Computed values

* Ga2AlN3 (P3m1, #156), ε_[11-20] = +1.2%, uniaxial: PET-MAD-S 1.6+D3(BJ) (machine-learned potential) energy relative to the unstrained structure 1.471 meV per atom, uniaxial stress (tension positive) 3.597 GPa
* platinum(IV) selenide (PtSe2), sheet, uniaxially strained in-plane by +1%, normal to a shortest lattice vector, remaining dimensions unchanged: DFT-PBEsol energy relative to the unstrained structure 0.842 meV per atom, 2D uniaxial stress σ (positive in tension) 0.785 N/m
* TiO2 (P3221), +0.75% biaxial strain in the (0001) plane: DFT-PBEsol energy relative to the unstrained structure 0.370 meV per atom, average in-plane stress (tensile positive) 0.507 GPa
* Sn3Si4Ge7 (R3m, #160), +1% equibiaxial strain in (0001): DFT-PBE energy relative to the unstrained structure 1.921 meV per atom, average in-plane stress (tensile positive) 1.300 GPa
* ordered NaTa0.5Nb0.5O3 (P4/mmm, #123), -3% equibiaxial strain in (001): PET-OMat-S (machine-learned potential) energy relative to the unstrained structure 36.34 meV per atom, average in-plane stress (tensile positive) -16.35 GPa
* ordered W0.75Mo0.25 (R-3m, #166), +2% (0001) biaxial strain, out-of-plane dimension fixed: MACE-MPA-0 (machine-learned potential) energy relative to the unstrained structure 28.23 meV per atom, average in-plane stress (tensile positive) 13.21 GPa
* TiCo (Pm-3m, #221), +1.5% equibiaxial strain in (001): DFT (LDA) (remark: doubtful) energy relative to the unstrained structure 1.578 meV per atom, average in-plane stress (tensile positive) 1.504 GPa
* rhombohedral cesium trichlorogermanate (R3m, #160), ε_[1-100] = +1.5%, uniaxial: SevenNet-l3i5 (machine-learned potential) energy relative to the unstrained structure 0.334 meV per atom, uniaxial stress (tension positive) 0.205 GPa
* Si8C3Ge5 (Cm, #8), +1.2% equibiaxial strain in (001): DFT-PBEsol (remark: doubtful) energy relative to the unstrained structure 2.574 meV per atom
* LiAgTa2O6 (R3), -1% biaxial strain in the (0001) plane: DFT-PBE energy relative to the unstrained structure 1.849 meV per atom, average in-plane stress (tensile positive) -2.136 GPa
* Co3NiSi8 (C2/m, #12), ε_[100] = +1%, uniaxial: PET-OMat-S (machine-learned potential) energy relative to the unstrained structure 0.682 meV per atom, uniaxial stress (tension positive) 1.645 GPa
* tetragonal PbTiO3 (P4mm), +2.4% biaxial strain in the (001) plane, other dimensions held: DFT-PBEsol energy relative to the unstrained structure 13.87 meV per atom, average in-plane stress (tensile positive) 7.313 GPa
* ordered W0.5Mo0.5S2 (P-6m2, #187), +4.5% equibiaxial strain in (0001): GFN1-xTB (tight binding) (remark: doubtful: it relaxed to a cell whose proportions differ from the given one's by over 8%) energy relative to the unstrained structure 43.15 meV per atom, average in-plane stress (tensile positive) 8.267 GPa
* ordered Sb2Se0.5Te2.5 (P1, #1), +3% equibiaxial strain in (100): r2SCAN+D3(BJ) energy relative to the unstrained structure 9.301 meV per atom, average in-plane stress (tensile positive) 1.420 GPa
* Ba2TiTaO6 (P4/mmm, #123), -1% equibiaxial strain in (100): PET-OMat-S (machine-learned potential) energy relative to the unstrained structure 2.897 meV per atom, average in-plane stress (tensile positive) -3.415 GPa
* ordered Mg0.5Zn0.5Al2O4 (F-43m, #216), +2.25% equibiaxial strain in (001): rigid-ion Morse (force field) energy relative to the unstrained structure 5.935 meV per atom, average in-plane stress (tensile positive) 4.398 GPa
* tetragonal rutile tin(IV) oxide, ε_[001] = +3%, uniaxial: SevenNet-0 (machine-learned potential) energy relative to the unstrained structure 8.207 meV per atom, uniaxial stress (tension positive) 6.941 GPa
* ordered Sn0.25Si0.75 (Pmma, #51), ε_[010] = +1.5%, uniaxial: SevenNet-0 (machine-learned potential) energy relative to the unstrained structure 1.241 meV per atom, uniaxial stress (tension positive) 1.142 GPa
* chalcopyrite CGSe (I-42d, #122), +2.4% (001) biaxial strain, out-of-plane dimension fixed: DFT-PBEsol energy relative to the unstrained structure 11.08 meV per atom, average in-plane stress (tensile positive) 3.297 GPa
* MnBi2Te4, sheet, strained +6% along both in-plane axes: SevenNet-l3i5 (machine-learned potential) energy relative to the unstrained structure 31.81 meV per atom, mean normal membrane stress (tension positive) 3.479 N/m
* Mo2Ru2CP3 (P3m1), +0.75% biaxial strain in the (0001) plane: PET-MAD-S 1.6 (machine-learned potential) energy relative to the unstrained structure 1.433 meV per atom, average in-plane stress (tensile positive) 2.194 GPa
* Mn2VSbTe5, sheet, strained +2% along both in-plane axes: PET-OMat-S (machine-learned potential) energy relative to the unstrained structure 4.425 meV per atom, mean normal membrane stress (tension positive) 2.170 N/m
* BaNiF4 (Cmc21), -1.5% uniaxial strain along [100]: PET-OMat-S (machine-learned potential) energy relative to the unstrained structure 0.930 meV per atom, uniaxial stress (tension positive) -1.335 GPa
* ordered GaSe0.25S0.75 (P3m1, #156), ε_[1-100] = -2.4%, uniaxial: PBE+D3(BJ) energy relative to the unstrained structure 4.205 meV per atom, uniaxial stress (tension positive) -2.382 GPa
* ZrTiN2O (Cm, #8), ε_[100] = +0.8%, uniaxial: MACE-MPA-0 (machine-learned potential) energy relative to the unstrained structure 0.233 meV per atom, uniaxial stress (tension positive) 0.819 GPa
* ordered Sn0.4Si0.6 (C2/m, #12), shear strain of +2.4% between the [001] and [010] directions: DFT (LDA) energy relative to the unstrained structure 2.420 meV per atom, shear stress component 1.334 GPa
* ordered Sc0.5In0.5N (P4/mmm, #123), ε_[001] = +0.5%, uniaxial: PET-MAD-S 1.6 (machine-learned potential) energy relative to the unstrained structure 0.239 meV per atom, uniaxial stress (tension positive) 1.258 GPa
* ordered W0.875Mo0.125 (P-4m2, #115), ε_[001] = -0.8%, uniaxial: GFN1-xTB (tight binding) energy relative to the unstrained structure 1.928 meV per atom, uniaxial stress (tension positive) -4.412 GPa
* β-trigermanium tetranitride (P63/m, #176), +2.4% (0001) biaxial strain, out-of-plane dimension fixed: SevenNet-0 (machine-learned potential) energy relative to the unstrained structure 16.49 meV per atom, average in-plane stress (tensile positive) 8.286 GPa
* zirconium(IV) silicate (ZrSiO4) (Imm2, #44), shear strain of +3.6% between the [100] and [001] directions: DFT-PBE energy relative to the unstrained structure 1.669 meV per atom, shear stress component 0.635 GPa
* HMnO2 (P21/c, #14), ε_[100] = -1.5%, uniaxial: PET-OMat-S (machine-learned potential) energy relative to the unstrained structure 1.083 meV per atom, uniaxial stress (tension positive) -2.470 GPa
* Ga3AlN4 (Pm), -3% biaxial strain in the (001) plane, other dimensions held: PET-OMAD-S (machine-learned potential) energy relative to the unstrained structure 29.66 meV per atom, average in-plane stress (tensile positive) -15.09 GPa